{"formula": "quartz (O2Si)", "sg": "No. 154", "case": "vacancy–H complex (Va_{Si}–H_{i}), net spin 0 μB at charge -1 and 1 μB at charge -2", "xc": "HISS", "remark": "a lower electronic state was found; one charge is never the lowest (negative U); one vibration describes it poorly; such values missed their lab check", "Huang–Rhys factor S for relaxation in charge state -1 from the geometry of charge state -2": 71, "effective phonon energy ħΩ in charge state -1, along the -1/-2 configuration coordinate [meV]": 51, "effective phonon energy ħΩ in charge state -2, along the -1/-2 configuration coordinate [meV]": 31}
{"formula": "α-Al2O3", "case": "C–vacancy complex (CAl–VO), net spin 1 μB at charge +2 and 0 μB at charge +1", "xc": "r2SCAN", "remark": "one charge is never the lowest (negative U); a lower electronic state was found; one vibration describes it poorly; such values missed their lab check", "Huang–Rhys factor S for relaxation in charge state +2 from the geometry of charge state +1": 21, "effective phonon energy ħΩ in charge state +2, along the +2/+1 configuration coordinate [meV]": 95, "Huang–Rhys factor S for relaxation in charge state +1 from the geometry of charge state +2": 53, "effective phonon energy ħΩ in charge state +1, along the +2/+1 configuration coordinate [meV]": 57, "emission linewidth at 0 K for electron capture by the +2 charge state [eV]": 0.58}
{"formula": "monoclinic O2Zr", "sg": "No. 14", "case": "O-site C (CO), on the O site with 4 Zr neighbours at a mean 2.21 Å, net spin 0 μB at charge 0 and 1 μB at charge -1, in a metastable form at charge 0", "xc": "HISS", "remark": "one charge is never the lowest (negative U); a lower electronic state was found; one vibration describes it poorly; such values missed their lab check", "Huang–Rhys factor S for relaxation in charge state 0 from the geometry of charge state -1": 30, "effective phonon energy ħΩ in charge state 0, along the 0/-1 configuration coordinate [meV]": 51, "effective phonon energy ħΩ in charge state -1, along the 0/-1 configuration coordinate [meV]": 40}
{"formula": "monoclinic GaInO4Zn", "sg": "No. 10", "case": "Zn–vacancy complex (ZnGa–VGa), with its cations ordered, net spin 2 μB at charge 0 and 1 μB at charge -1", "xc": "HISS", "remark": "one vibration describes it poorly; such values missed their lab check", "Huang–Rhys factor S for relaxation in charge state 0 from the geometry of charge state -1": 87, "effective phonon energy ħΩ in charge state 0, along the 0/-1 configuration coordinate [meV]": 18, "Huang–Rhys factor S for relaxation in charge state -1 from the geometry of charge state 0": 54, "effective phonon energy ħΩ in charge state -1, along the 0/-1 configuration coordinate [meV]": 32}
{"formula": "zinc-blende AsGa", "sg": "No. 216", "case": "N–vacancy complex (NAs–VAs), net spin 1 μB at charge 0 and 0 μB at charge -1, in a metastable form at charge 0", "xc": "DD-r²SCAN", "remark": "one charge is never the lowest (negative U); one vibration describes it poorly; from an extrapolated curve; such values missed their lab check", "Huang–Rhys factor S for relaxation in charge state 0 from the geometry of charge state -1": 55}
{"formula": "c-In2O3", "case": "Ga–vacancy complex (GaIn–VIn), on the In site with 6 O neighbours at a mean 2.19 Å and the In site with 6 O neighbours at a mean 2.19 Å, net spin 0 μB at charge -1 and 1 μB at charge -2, in a metastable form at charge -1", "xc": "DD-r²SCAN", "remark": "a lower electronic state was found; one charge is never the lowest (negative U); one vibration describes it poorly; such values missed their lab check", "Huang–Rhys factor S for relaxation in charge state -1 from the geometry of charge state -2": 52, "effective phonon energy ħΩ in charge state -1, along the -1/-2 configuration coordinate [meV]": 55, "effective phonon energy ħΩ in charge state -2, along the -1/-2 configuration coordinate [meV]": 29}
{"formula": "β-N4Si3", "case": "Al–H complex (Al_{Si}–H_{i}), net spin 0 μB at charge 0 and 1 μB at charge -1, in a metastable form at charge 0", "xc": "DD-r²SCAN", "remark": "a lower electronic state was found; one charge is never the lowest (negative U); one vibration describes it poorly; from an extrapolated curve; such values missed their lab check", "Huang–Rhys factor S for relaxation in charge state -1 from the geometry of charge state 0": 37}